{"compound": "MgIn4Se6", "space_group": "P-3m1", "method": "HSE06+D3", "E_f [eV per atom]": -0.8}
{"compound": "Na4Ga3Ti3O12I", "space_group": "P-43n", "method": "r2SCAN meta-GGA", "E_f [eV per atom]": -2.5}